Formula	Case	Method	Remark	Activation energy offset from tungsten self-diffusion by vacancy hopping (migration energy difference minus vacancy binding energy) [eV]
Au on W's site in amorphous Ni55W45	mean over sites	DFT (r2SCAN)	this method missed its lab check; a learned potential made the glass; only 1 site gave a value; sites were chosen for an easy hop of the host's atom	-0.97